First-principles data

Ti₃ZrSi₃Ge [Pm, no. 6] by DFT (LDA) => density of states within about 0.2 eV of the Fermi energy 0.313 states/eV per atom